Calculated properties

Task: estimate the r2SCANh result for Ba15MgTe8O40 [#1].
Answer: total magnetic moment per atom 0.00 μ_B/atom

Q: What does r2SCAN+rVV10 give for AgSn3Te4 [#166]?
A: The formation enthalpy is -0.23 eV atom⁻¹.

Task: estimate the DFT (r2SCAN) result for La2MgNiO6 [#148].
Answer: ρ 6.66 g/cm^3, energy above the lowest-energy combination of other phases -45 meV per atom and cohesive energy (E_coh) 5.95 eV atom⁻¹

Task: estimate the DFT (r2SCAN) result for TaFePd6 [#123].
Answer: K_0 200 GPa

Q: What does an optimally tuned hybrid (PBE-based) give for MgIn2Te4 [#82]?
A: The optimally tuned short-range exact-exchange fraction is 33.1 % and the Wannier spread Ω of the orbital used for tuning is 3.15 Å².

Task: estimate the r2SCAN+rVV10 result for Sc9Te2 [#36].
Answer: elongation of the Wulff shape 1.03, flatness of the crystal's equilibrium form 1.16, fractional area of the dominant set of symmetry-equivalent faces on the Wulff polyhedron 23 %, Wulff-shape surface energy Σγ_hkl A_hkl/ΣA_hkl 1.27 J/m², E_form (5 nm NP) -0.283 eV atom⁻¹ and particle sphericity from the Wulff construction 0.95

Q: What does DFT (r2SCAN) give for Sr3(BO3)P [#194]?
A: The K_0 is 61 GPa.

Task: estimate the r2SCAN+U result for Cu20NbO12(AsO4)7 [#1].
Answer: G 42 GPa and elastic modulus (E) 110 GPa

Task: estimate the r2SCAN+rVV10 result for BiAsTeSe2 [#160].
Answer: formation enthalpy -0.23 eV atom⁻¹

Task: estimate the DFT (r2SCAN) result for Sr2Zn3O5 [#71].
Answer: formation enthalpy -2.10 eV atom⁻¹

Task: estimate the r2SCAN+U result for Ni2Mn3O8 [#166].
Answer: ρ 4.88 g/cm^3 and energy above the lowest-energy combination of other phases 51 meV per atom

Task: estimate the DFT (r2SCAN) result for a Ca3Pd2Cu(001) slab [#62].
Answer: WF 3.02 eV

Q: What does r2SCANh give for Cu24Ta8TeSe31 [R3m]?
A: The theoretical bandgap is 2.36 eV.

Q: What does GLLB-SC give for KBiTe2 [#166]?
A: The theoretical E_g,dir − E_g (GLLB-SC) is 0.22 eV.

Task: estimate the r2SCAN+D4 result for HfSe3 [#11].
Answer: formation enthalpy -1.17 eV atom⁻¹

Task: estimate the r2SCAN+U+rVV10 result for NiNb2O6 [#15].
Answer: formation enthalpy -2.45 eV atom⁻¹

Task: estimate the DFT (r2SCAN) result for Ni6SiS2 [I4mm].
Answer: largest site-resolved magnetic moment 0.37 μB, μ_0M_s 0.00 T, magnitude of the spin polarisation P at the Fermi energy 0.00 % and energy of the lowest non-ferromagnetic order relative to the ferromagnetic state -6 meV per magnetic atom

Q: What does hybrid DFT (HSE06) give for NaLi2AsO4 [#31]?
A: The theoretical bandgap is 6.16 eV.

Q: What does DFT (r2SCAN) give for Tl-2212 (Tl2Ba2CaCu2O8)?
A: The G is 38 GPa and the elastic modulus (E) is 100 GPa.

Q: What does band alignment (HSE06, as a correction to r2SCAN+rVV10) give for a pyroxene-type BiGaO3(010) slab (remark: about 1.9 eV less on a face of like energy)?
A: The height of the HSE06 conduction band edge above the water reduction level at pH 7 is 1.83 eV.

Q: What does DFT (r2SCAN) give for Ta4W5 [#139]?
A: The total magnetic moment per atom is 0.00 μ_B/atom.

Task: estimate the DFT (PBEsol) result for Sc4C3 [#220].
Answer: formation enthalpy -0.55 eV atom⁻¹

Task: estimate the r2SCAN+rVV10 result for Sm2In3Sn3 [Pmmm].
Answer: volume per atom 25.4 A^3/atom

Task: estimate the r2SCAN+rVV10 result for a Sc2O2S(10-10) slab [#194].
Answer: surface energy σ 1.13 J/m²